First-principles data

VTaI₆ (space group P3̄1m, trigonal) was studied in r2SCAN+U+rVV10, where its E_form equals -0.59 eV/atom.

RhScY₃ (space group C2/m, monoclinic) was studied in r²SCAN, where its E_form equals -0.36 eV/atom.